{"compound": "SnCdLi2S3Se", "space_group": "#8", "method": "optB86b-vdW", "mean electron mass [electron masses]": 0.22}